Computed values

ZrHf2S6 (C2/m, no. 12) was studied in r²SCAN+rVV10, where its rms displacement at 298 K (Hf, a) equals 0.115 Å, its rms displacement at 298 K (Hf, b) equals 0.078 Å, its rms displacement at 298 K (Hf, c) equals 0.117 Å, its rms displacement at 298 K (Zr, a) equals 0.127 Å, its rms displacement at 298 K (Zr, b) equals 0.079 Å and its rms displacement at 298 K (Zr, c) equals 0.128 Å.